DFT results

r2SCAN gives the (001) surface plane of Ti-Mn-Ir compound Ti5MnIr6 (P2/m) (d_slab = 6.6 Å) (remark: not the ground state) a work function Φ of 4.62 eV.
r2SCAN predicts that the (110) surface plane of Ti-Ru-Ga compound Ti5Ru4Ga (P4/mmm) (d_slab = 4.3 Å) has a work function Φ of 4.36 eV.
r2SCAN gives sulfur-site nitrogen (N_S) (next to 2 Mo and 1 Ta) in a sheet of MoS2Se2Ta (1 of 12 replaced) (remark: doubtful) a work function Φ of 5.95 eV.
r2SCAN+D3(BJ) gives a two-dimensional structure of MoNbS2Se2 (Cm) (1 layer thick) (remark: doubtful) a work function Φ of 5.69 eV.
r2SCAN+SOC predicts that the (010) surface plane of Ba-Zn-Al compound Ba2Zn2Al (C2/m) (d_slab = 9.9 Å) has a work function Φ of 2.49 eV.
r2SCAN gives the (110) surface of GaSn2Bi (I-42d) (9.1 Å film) a work function Φ of 4.18 eV.
HISS gives the (010) surface plane of palladium silver telluride Pd3AgTe (P21/m) (d_slab = 9.4 Å) a work function Φ of 4.71 eV.
vdW-DF2 gives the (11-20) surface of CuZnOS (P3m1) (8.3 Å film) a work function Φ of 6.08 eV.
HSE12 predicts that the (110) surface plane of Mg-Ti-Zn compound MgTiZn2 (Fm-3m) (d_slab = 4.5 Å) has a work function Φ of 3.81 eV.
HSE06 predicts that the (10-10) surface plane of tantalum cobalt silicide Ta2Co3Si (P63/mmc) (d_slab = 12.5 Å) has a work function Φ of 4.50 eV.
vdW-DF3-opt1 predicts that a (100)-oriented slab of Ca-Mg-Pt-Al compound CaMgPt2Al (ca. 10 Å thick, outermost aluminum exchanged for zinc) has a work function Φ of 3.85 eV.
r2SCAN+SOC gives the (311) surface plane of Au (Im-3m) (d_slab = 12.2 Å) a work function Φ of 5.29 eV. In the lab, Au (Fm-3m) shows a work function of 5.1 eV (approximate).
r2SCAN+SOC predicts that the (010) surface of YZr5N6 (C2/m) (9.7 Å film) has a work function Φ of 2.62 eV.
LDA gives the (100) surface plane of platinum nickel silicide PtNiSi (P4/nmm) (d_slab = 12.4 Å) a work function Φ of 5.19 eV.
rev-vdW-DF2 gives the (110) surface plane of Ti-Fe compound Ti2Fe (I4/mmm) (d_slab = 12.5 Å) a work function Φ of 4.30 eV.
PBEsol gives the (001) surface plane of Ti-Rh compound Ti2Rh (I4/mmm) (d_slab = 4.8 Å) a work function Φ of 3.82 eV.